Computed values

AlN(10-10) surface with every topmost Al capped by one NH2 and every topmost N by one H, surface N atom (bonded to 3 Al, and to Al of the adsorbate; 1.7 Å below the adsorbate-free surface's top heavy atom) beside the adsorbed product of the step N-H* + AlMe3 → N-AlMe2* + CH4, coverage 1.08 × 10¹⁴ cm⁻² by r²SCAN+rVV10 (remark: the product may have lower forms) → shortest N–Al bond 1.88 Å, maximum N–Al bond length 1.90 Å, length of the N-Al bond to the adsorbed species 1.94 Å